{"formula": "Ta₃MnFe₂", "sg": "P3̄m1, #164", "xc": "DFT (PBE)", "crystal density [g/cm^3]": 13.67, "signed distance to the hull of all other phases (positive above) [meV atom⁻¹]": 39, "E_coh per atom [eV atom⁻¹]": 6.54, "total DOS at the Fermi energy [per eV per atom]": 0.76}
{"formula": "BeV₄N₅", "sg": "R3m, #160", "xc": "DFT (r2SCAN)", "crystal density [g/cm^3]": 5.64, "signed distance to the hull of all other phases (positive above) [meV atom⁻¹]": 51, "E_coh per atom [eV atom⁻¹]": 5.88, "total DOS at the Fermi energy [per eV per atom]": 0.28}
{"formula": "CsTlPdF6", "sg": "F-43m", "xc": "HSE06, on the structure from r2SCAN+rVV10, of the electrons alone", "n_HSE06": 1.609, "birefringence Δn calculated with HSE06": 0.000}
{"formula": "PbTi₂F₁₀", "sg": "P1̄, #2", "xc": "DFT (r2SCAN)", "calculated direct band gap [eV]": 4.82}